DFT results

DFT (r2SCAN) gives B2Mn3Y [P6/mmm] a spontaneous magnetization of 1.07 T and a spin polarization at the Fermi level of -53 %. Experiment gives FeNi3 (fcc) a saturation magnetisation of 1.265 T (300 K). DFT (r2SCAN) gives FeNi3 [Pmmn] a spontaneous magnetization of 1.38 T and a spin polarization at the Fermi level of -61 %. r2SCAN+rVV10 predicts that Mg2PuSb2 [P-3m1] has a spontaneous magnetization of 0.50 T and a spin polarization at the Fermi level of 96 %. r2SCAN+U predicts that O8V3Zn [P2_1/m] has a spontaneous magnetization of 0.077 T.